compound & space group & case & functional & remark & result \\
\hline
RuAl & Pm-3m & Ge randomly substituted for Al, concentration 24% on the aluminum sublattice, 11.8 per 100 sites overall & PBEsol & - & r.m.s. atomic displacement √⟨u²⟩ relative to the lattice sites 0.04 Å; ε₁,max over all cells, relative to the perfect crystal at equal volume, ±2 points 0.2 % \\
Zn2SnO4 & P4122 & substitutional magnesium on the tin site (Mg(Sn)) & r²SCAN with HSE06 band edges & - & zero-phonon energy for hole capture at a centre of charge -2 1.75 eV \\
amorphous In-Ga-Zn-O (In:Ga:Zn = 4:1:1) & - & In atom (neighbours O at 2.07, 2.08, 2.17, 2.17 and 2.44 Å; nearest metal Ga at 3.00 Å), defect-free, melt-quenched sample 6 & r2SCAN & not checked against measurements; a learned potential made the glass & In 1s binding energy shift in the initial-state approximation, relative to the In mean in the pristine film 0.37 eV \\
(001) face of silicon (2×1 structure, rest of the surface covered with H) & - & band of the rock of SiH3 bonded to Si (2 modes per cell) at the reacting site after the step Si2H6(g) → SiH3* + SiH3* (at the two atoms of one dimer (bare Si and bare C)), cell area 2.4 nm² & PBEsol & the product may have lower forms & intensity-weighted mean harmonic frequency 482 cm-1 \\
C & Fd-3m & S on C's site next to a vacancy of C, charge -1, spin 1/2, about D3d symmetry, nucleus: S with 6 C at 1.97 Å, part of the defect and with the most spin & HSE06 & the isotropic part lacks core polarization & isotropic ³³S hyperfine constant 1132 MHz; b(³³S) [A∥ = a + 2b] -2.60 MHz \\
monoclinic Hf0.5Zr0.5O2 of space group P21/c doped with Ta at a 12.5% cation-site fraction and N at a 6.25% anion-site fraction & - & stress-free, Hf14Zr14Ta4O60N4 SQS supercell, one configuration & r²SCAN+rVV10 & not checked against measurements & average ion-clamped dielectric constant ε_∞ 5.06 \\
4H-SiC(000-1), with one H on each top C atom, after adsorbing 4.1 H per nm² & - & reaction H(g) → H(surface), 0.98 nm² cell & RPBE//r²SCAN+rVV10 & r2SCAN+rVV10 missed its lab check on metals; a rebuilt layer, which a real surface needn't reach; on the hexagonally stacked one of this polytype's two terraces & cumulative average reaction energy up to this coverage, starting from zero -1.87 eV \\
non-crystalline In-Ga oxide of metal composition In:Ga = 1:5 & - & Ga atom (bonded to 4 O; 3.92 Å from the defect) at an O vacancy (charge +2; the missing O was bonded to 3 Ga; nearest metals Ga at 1.8 Å, Ga at 2.0 Å, Ga at 2.3 Å, Ga at 2.5 Å and Ga at 3.2 Å) & HSE06 on r²SCAN geometries & such values missed their lab check; a learned potential made the glass; includes a lasting rearrangement of the glass & ⁷¹Ga quadrupole coupling C_Q (eQV_zz/h) -19.8 MHz \\
single oxygen vacancy near the interface between (100)-oriented orthorhombic HfO2 and the amorphous Al2O3 beneath it & - & 5.8 Å deep on the o-HfO2 side of interface 2, site bound to 3 Hf & r2SCAN & one site in one model; the same calculation in HSE06 missed its lab check & disproportionation energy U_eff for 2 D^q → D^(q+1) + D^(q−1), q = +1 0.51 eV; disproportionation energy U_eff for 2 D^q → D^(q+1) + D^(q−1), q = 0 1.18 eV; disproportionation energy U_eff for 2 D^q → D^(q+1) + D^(q−1), q = -1 -0.02 eV \\
CHC(O)O/Rh(100) adsorption system & - & - & RPBE//rev-vdW-DF2 & the same calculation in rev-vdW-DF2 missed its lab check & E_form (ref. CH4(g), H2O(g), H2(g)) 3.69 eV \\
the aqueous oxidation of the Ge-Ge bond of Ge(OGeH3)2(GeH3)-GeH3 (a cluster model of germanium under its native oxide) by H2O2 & - & 3 further explicit waters, etchant at 1 mol/L, multistep oxidation & ωB97M-V/C-PCM//B3LYP-D4 & this method missed its lab check; the change with temperature is unreliable; ωB97M-V's barriers for Ge and SiGe are far above those from measured etch rates & common logarithm of the transition-state theory (TST) rate per bond per second in 1 molar etchant at 80 °C -7.8 \\
tetragonal rutile SnO2 & - & substitutional zinc on the tin site (Zn(Sn)), total magnetic moment 3 μB for q = +1 and 2 μB for q = 0 & HSE06 & the same atoms are lower as another defect & (+1/0) charge transition level above the VBM 0.50 eV; (+1/0) charge transition level below the CBM 2.36 eV \\
amorphous In-Ga-Zn-O (In:Ga:Zn = 1:2:1) & - & O atom (bonded to 2 Ga and 1 Zn at 1.88 to 1.95 Å), defect-free, melt-quenched sample 8 & HSE06 on r²SCAN geometries & such values missed their lab check; a learned potential made the glass & ¹⁷O quadrupole coupling constant (C_Q) 4.35 MHz \\
MoBr4 + SiCl3 → MoBr3 + SiBrCl3 (abstraction, gas phase) & - & - & ωB97M-V//ωB97X-D3(BJ) & this method missed its lab check on transition metals' reaction enthalpies & enthalpy change of the reaction at 298 K -126.6 kJ/mol; reaction Gibbs free energy (T = 100 °C, p = 1 bar) -127.8 kJ/mol; reaction Gibbs free energy (T = 200 °C, p = 1 bar) -128.7 kJ/mol; reaction Gibbs free energy (T = 300 °C, p = 1 bar) -129.6 kJ/mol; reaction Gibbs free energy (T = 400 °C, p = 1 bar) -130.5 kJ/mol \\
gas-phase conversion of AlH(CH3)2 to AlH(CH3)(OOH) via protonolysis by H2O2 with release of CH4 & - & - & ωB97X-D3(BJ) & - & internuclear separation of the reacting Al–C bond in the first reactant 1.95 Å; Mayer bond order of the reacting Al-C bond in the first reactant 1.06; net charge on the Al atom in reactant 1 by Hirshfeld partitioning 0.55 e; length of the reacting H–O bond in the second reactant 0.97 Å; Mayer bond index for the H-O bond that reacts in the second reactant 0.98 \\
clean rutile TiO2(110) slab & - & ordered monolayer of the sulfonic acid C6H6O3S (R-SO3H → RSO3* + H*, R = phenyl, H* on a surface anion), Γ = 3.49 molecules nm⁻², 2/cell & BEEF-vdW on rev-vdW-DF2 geometries & not checked against measurements; sensitive to the slab's thickness & energy change per molecule on reaction of the gas with the uncoated surface (negative if energy is released) -1.61 eV \\
HfZrO4 & Pc & hydrogen–vacancy complex (H(i)–V(O)), 2Hf+1Zr-coordinated O site (mean 2.11 Å), net spin polarization 0 μB in the +3 charge state and 1 μB in the +2 charge state & r2SCAN & one charge is never the lowest (negative U); the pair isn't bound at some charges; such values missed their lab check & ΔE_rel at q = +3, initial geometry q = +2 1.13 eV; Huang–Rhys factor in charge state +3, starting from the geometry of charge state +2 38; effective phonon energy ħΩ in charge state +3, along the +3/+2 configuration coordinate 24 meV; ΔE_rel at q = +2, initial geometry q = +3 1.07 eV; Huang–Rhys factor in charge state +2, starting from the geometry of charge state +3 36; effective phonon energy ħΩ in charge state +2, along the +3/+2 configuration coordinate 24 meV \\
non-crystalline In-Zn oxide of metal composition In:Zn = 1:3 & - & Zn atom (bonded to 4 O; 3.14 Å from the defect) at an O vacancy holding two H (charge 0; as two H on metals; the missing O was bonded to 4 Zn; nearest metals Zn at 1.7 Å, Zn at 2.0 Å, Zn at 2.5 Å, Zn at 3.1 Å and Zn at 3.4 Å) & r2SCAN & not checked against measurements; a learned potential made the glass; includes a lasting rearrangement of the glass; with the core hole its sign may differ & Zn 1s binding energy shift in the initial-state approximation, relative to the Zn mean in the pristine film 0.58 eV; initial-state contribution to the Zn 1s binding energy shift, referenced to the same atom with no defect present 0.27 eV \\
polar orthorhombic ZrO2 (space group 29) with a cation-site Sn fraction of 6.25% & - & (001) film, +2% biaxial strain, Zr30Sn2O64 SQS cell, single domain, axis 1 = long axis, axis 3 ∥ P (fluorite reference) & LDA & not checked against measurements & d33,f along the film normal -7.97 pm/V \\
Ru(0001), with a quarter layer of O in hcp hollows (2×2) & - & N atom (bonded to 2 C and Si) of intact adsorbed SiH3(NEt2), coverage 0.99 per nm² & r²SCAN ΔSCF on r²SCAN+rVV10 geometries & its lab check passed, but had no case like this; at best metastable, as a reacted form is lower; the hole is probably overscreened in this small cell & BE(N 1s) relative to the Fermi edge with single-line experimental calibration 398.13 eV \\
uncovered (110) face of tungsten & - & O atom (bonded to S) of intact adsorbed MeSO3H, at a coverage of 0.88/nm² & r²SCAN ΔSCF on r²SCAN+rVV10 geometries & not checked against measurements; at best metastable, as a reacted form is lower & initial-state part of the O 1s shift (relative to O bonded to S in gaseous MeSO3H, after adding the adsorbate-free surface's work function) 1.10 eV \\
InP & F-43m & P-site S at the 30° In-core Shockley partial, Burgers vector 1/6⟨112⟩, line along ⟨110⟩, glide plane (111), core structure: glide set, with its core atoms paired along the line, one defect per 16.7 Å of line & HSE06 on r²SCAN geometries & the same calculation in r2SCAN missed its lab check in Si; includes the potential of a charged line, which depends on the cell & segregation energy to the dislocation for charge state +1, sign chosen so that positive means attraction 0.38 eV \\
GaN(10-10) with all Ga on-top sites singly occupied by NH2 and all N on-top sites by H & - & band of the antisymmetric Ga-N stretch of NH bonded to three Ga (mixed with the Ga-N stretch of NH2 bonded to Ga; 11 modes per cell), cell area 1.0 nm² & PBEsol & not checked against measurements; less sure, as it couples to atoms that were held; rough, from few k-points & sum of the two in-plane components of the infrared intensity per cell 750 km/mol \\
[Bi(NH2OH)(OH)(H2O)5]²⁺ dissolved in water & - & capped octahedral, singlet, ligand bound by 1 amine N, protonated at O on N; ligand, in any protonation state: hydroxylamine & ωB97M-V/SMD//B3LYP-D4 with 12 explicit outer waters & - & total charge on the outer waters from IAO population analysis 0.41 e \\
H2O2 on pristine cubic (bixbyite) Y2O3(111) & - & molecularly adsorbed at 0.52 per nm² & rev-vdW-DF2//r²SCAN+rVV10 & at best metastable, as a reacted form is lower in r2SCAN+rVV10 & energy of adsorption, negative when adsorption is favorable -1.25 eV \\
formation of NH3 and AlCl(OH)2(H2O) from HCl and Al(OH)2(NH2)(H2O) in aqueous solution & - & un-ionized molecules at 1 M in pure water, without explicit solvation & ωB97M-V/C-PCM//B3LYP-D4 & checked against only a few measurements & G(products) − G(reactants) at 25 °C -9.4 kJ/mol \\
m-HfO2 & - & niobium–fluorine complex (Nb(Hf)–F(O)), charge 0, spin 1, on the O site with 3 Hf at a mean 2.08 Å, about C1 symmetry, nucleus: Hf with 7 O at 2.02 to 2.26 Å, 3.92 Å from the atom with the most spin & PBEsol on HSE06 geometries & - & Voronoi spin population of the atom 0.018 electrons \\
ZnO & - & sodium–copper complex (Na(Zn)–Cu(Zn)), charge -1, Cs symmetry, atom: the defect's Na, with 4 O as neighbours & RPBE at r²SCAN's lattice & - & largest wavenumber from the one-atom partial Hessian (rest of the lattice frozen) 291 cm-1 \\
a parallel bilayer of GaSe-type AlS on GaS in AbbA CaaC stacking & - & sites lettered from the bottom, anions in capitals, strained to a common lattice & HSE06 on r²SCAN+rVV10 geometries & not checked against measurements & VBM relative to the vacuum level above (at 0.20 of the way from Γ to K) -6.533 eV; layer-projected weight of the valence band maximum (VBM) on layer 1 from the bottom 55 %; layer-projected weight of the valence band maximum (VBM) on layer 2 from the bottom 45 %; CBM at M vs. vacuum (top surface) -3.945 eV; fraction of the CBM probability density in layer 1 from the bottom 8 %; fraction of the CBM probability density in layer 2 from the bottom 92 % \\
reconstruction of the clean β-phase Si3N4 (0001) face, decorated with 12.0 hydrogen adatoms per nm² & - & removal of one surface atom as NH3(g), 1.50 nm² surface cell & RPBE//r²SCAN+rVV10 & not checked against measurements; a rebuilt layer, which a real surface needn't reach; an upper bound & energy of removal at the most favourable site found, using surface ligands where any are needed 4.15 eV \\
non-crystalline In-Ga oxide of metal composition In:Ga = 3:1 & - & O atom (bonded to 3 In and 1 Ga; 3.52 Å from the defect) at an O vacancy (charge +2; the missing O was bonded to 3 In; nearest metals In at 2.4 Å, In at 2.6 Å, In at 2.8 Å, In at 2.8 Å and Ga at 2.9 Å) & LAK on r²SCAN geometries & such values missed their lab check; a learned potential made the glass & ¹⁷O quadrupole coupling constant (C_Q) 2.30 MHz \\
Ge-for-Ti substitution in amorphous Ti42Si8N50 & - & averaged over the different sites & r2SCAN & a learned potential made the glass & q_Bader(Ge) 1.43 e; QTAIM atomic volume of Ge 12.1 Å3; Ge magmom 0 μ_B; NN distance around Ge 1.88 Å \\